Simulation summary

With HSE, we obtain for O-site S in baddeleyite-type HfO₂ (lowest-energy configuration for each charge state) (remark: the supercell may bias an open shell's anisotropy; not checked against measurements) a slope of the formation energy with tensile biaxial strain in the (001) plane (charge -1, Fermi level at the valence band top) of -314 meV/% and a slope of the formation energy with tensile strain under uniaxial stress along [100] (charge -1, Fermi level at the valence band top) of -72 meV/%.

With HSE, we obtain for Ga-site Pd in beta-Ga₂O₃ in C2/m (lowest-energy configuration for each charge state) (remark: the supercell may bias an open shell's anisotropy; not checked against measurements) a slope of the formation energy with tensile biaxial strain in the (001) plane (charge -1, Fermi level at the valence band top) of -157 meV/% and a slope of the formation energy with tensile strain under uniaxial stress along [100] (charge -1, Fermi level at the valence band top) of -35 meV/%.

Calculations on Mo on Al's site in α-Al2O3 in R-3c (in its lowest form at each charge) with r²SCAN (remark: the supercell may bias an open shell's anisotropy; not checked against measurements) yield a slope of the formation energy with tensile biaxial strain in the (001) plane (charge +1, Fermi level at the valence band top) of -129 meV/% and a slope of the formation energy with tensile strain under uniaxial stress along [100] (charge +1, Fermi level at the valence band top) of -45 meV/%.

With HSE, we obtain for an O vacancy in rhombohedral perovskite LaAlO₃ (lowest-energy configuration for each charge state) (remark: rough, as the host's stress is far from linear; the supercell may bias an open shell's anisotropy; not checked against measurements) a slope of the formation energy with tensile biaxial strain in the (001) plane (charge +1, Fermi level at the valence band top) of 25 meV/%, a slope of the formation energy with tensile strain under uniaxial stress along [100] (charge +1, Fermi level at the valence band top, minimum over orientations) of -29 meV/% and a slope of the formation energy with tensile strain under uniaxial stress along [100] (charge +1, Fermi level at the valence band top, maximum over orientations) of 23 meV/%.

With DD-r2SCAN, we obtain for the vacancy-W pair (V_Hf–W_Hf) in HfZrO₄ in Pc (ordered alloy, ground-state structure in each charge state) (remark: the supercell may bias an open shell's anisotropy; not checked against measurements) a slope of the formation energy with tensile biaxial strain in the (001) plane (charge -3, Fermi level at the valence band top) of -46 meV/% and a slope of the formation energy with tensile strain under uniaxial stress along [100] (charge -3, Fermi level at the valence band top) of 40 meV/%.

With r²SCAN, we obtain for the vacancy-vacancy pair (V_O–V_O) in monoclinic ZrO₂ in P2₁/c (lowest-energy configuration for each charge state) (remark: the supercell may bias an open shell's anisotropy; not checked against measurements) a slope of the formation energy with tensile biaxial strain in the (001) plane (charge +1, Fermi level at the valence band top) of 36 meV/% and a slope of the formation energy with tensile strain under uniaxial stress along [100] (charge +1, Fermi level at the valence band top) of 38 meV/%.

Calculations on the O-C pair (Oᵢ–C_Si) in quartz (SiO₂) in P3₂21 (lowest-energy configuration for each charge state) with HSE (remark: the supercell may bias an open shell's anisotropy; not checked against measurements) yield a slope of the formation energy with tensile biaxial strain in the (001) plane (charge +1, Fermi level at the valence band top) of 33 meV/%, a slope of the formation energy with tensile strain under uniaxial stress along [100] (charge +1, Fermi level at the valence band top, minimum over orientations) of -16 meV/% and a slope of the formation energy with tensile strain under uniaxial stress along [100] (charge +1, Fermi level at the valence band top, maximum over orientations) of 69 meV/%.

With HSE, we obtain for Si-site Fe in Si₂N₂O in Cmc2₁ (lowest-energy configuration for each charge state) (remark: the supercell may bias an open shell's anisotropy; not checked against measurements) a slope of the formation energy with tensile biaxial strain in the (001) plane (charge 0) of -108 meV/% and a slope of the formation energy with tensile strain under uniaxial stress along [100] (charge 0) of -47 meV/%.

With HSEsol, we obtain for Y on In's site in bixbyite In2O3 in Ia-3 (in its lowest form at each charge) (remark: the supercell may bias an open shell's anisotropy; not checked against measurements) a slope of the formation energy with tensile biaxial strain in the (001) plane (charge +1, Fermi level at the valence band top, minimum over orientations) of -102 meV/%, a slope of the formation energy with tensile biaxial strain in the (001) plane (charge +1, Fermi level at the valence band top, maximum over orientations) of -2 meV/%, a slope of the formation energy with tensile strain under uniaxial stress along [110] (charge +1, Fermi level at the valence band top, minimum over orientations) of -39 meV/% and a slope of the formation energy with tensile strain under uniaxial stress along [110] (charge +1, Fermi level at the valence band top, maximum over orientations) of 38 meV/%.

Calculations on Mg-site Pt in MgO (lowest-energy configuration for each charge state) with HSE (remark: the supercell may bias an open shell's anisotropy; not checked against measurements) yield a slope of the formation energy with tensile biaxial strain in the (001) plane (charge 0) of -104 meV/% and a slope of the formation energy with tensile strain under uniaxial stress along [110] (charge 0) of -50 meV/%.

Calculations on the N-N pair (N_O–N_O) in rutile SnO₂ (lowest-energy configuration for each charge state) with r²SCAN (remark: the supercell may bias an open shell's anisotropy; not checked against measurements) yield a slope of the formation energy with tensile biaxial strain in the (001) plane (charge +2, Fermi level at the valence band top) of -4 meV/%, a slope of the formation energy with tensile strain under uniaxial stress along [100] (charge +2, Fermi level at the valence band top, minimum over orientations) of -43 meV/% and a slope of the formation energy with tensile strain under uniaxial stress along [100] (charge +2, Fermi level at the valence band top, maximum over orientations) of 41 meV/%.

Calculations on Ga-site Ag in InGaZnO₄ in P2/m (cation-ordered structure, lowest-energy configuration for each charge state) with DD-r2SCAN (remark: the supercell may bias an open shell's anisotropy; not checked against measurements) yield a slope of the formation energy with tensile biaxial strain in the (001) plane (charge +1, Fermi level at the valence band top) of -62 meV/% and a slope of the formation energy with tensile strain under uniaxial stress along [100] (charge +1, Fermi level at the valence band top) of 18 meV/%.